Crystal & Space group & Method & Absorption cross section per particle volume (C$_{abs}$/V) for a small sphere immersed in water, 400 to 700 nm [μm²/μm³] & Absorption cross section per particle volume (C$_{abs}$/V) for a small sphere immersed in water, 700 to 1350 nm [μm²/μm³] \\
\hline
Sc$_2$MgAl & #123 & r²SCAN & 19 & 4.1 \\
TiMoC$_2$ & #166 & r²SCAN & 12 & 5.7 \\
Hf2CrCo3 & R-3m & r²SCAN & 11 & 3.8 \\
Nb$_3$W$_2$Mo$_3$ & #71 & r²SCAN & 10 & 3.8 \\